{"formula": "Nb7V", "sg": "I4/mmm", "case": "neutral niobium vacancy (Vac_Nb) (next to 13 Nb and 1 V), supercell of 32 atoms", "xc": "DFT (r2SCAN)", "largest shift of a host atom [Å]": 0.065}
{"formula": "ordered Hf0.5Zr0.5Al2", "sg": "F-43m", "case": "neutral zirconium vacancy (V_Zr), supercell of 24 atoms", "xc": "DFT (r2SCAN)", "mean outward shift of the defect site's first shell of neighbours [Å]": 0.011, "largest shift of a host atom [Å]": 0.043}
{"formula": "TiV2Mo (110) surface", "sg": "Fm-3m", "case": "4.3-Å-thick slab", "xc": "DFT (PBEsol)", "work function [eV]": 4.37}
{"formula": "cubic potassium hexafluoromanganate", "xc": "evGW@r2SCAN", "calculated widest gap near the Fermi level [eV]": 9.335, "calculated gap between filled and empty levels [eV]": 9.335}
{"formula": "Zr4PtCu (110) surface", "sg": "P4/mmm", "case": "4.6-Å-thick slab", "xc": "DFT (PBEsol)", "surface energy [J/m2]": 1.82}
{"formula": "AgZnPO4 (silver zinc phosphate)", "sg": "I-4", "xc": "SCAN+rVV10", "remark": "doubtful: it includes the strain energy of another functional's geometry", "formation energy [eV/atom]": -1.84}
{"formula": "MgLa2CBi", "sg": "P4/mmm", "case": "neutral magnesium vacancy (V_Mg), supercell of 40 atoms", "xc": "DFT (PBEsol)", "remark": "doubtful", "density of states within about 0.4 eV of the Fermi level [states/eV per atom]": 0.410}
{"formula": "NbVSb4", "sg": "Cm", "case": "tungsten substitutional on niobium (W_Nb), 1 out of 6", "xc": "hybrid DFT (HSE06)", "substitution energy [eV]": 1.69}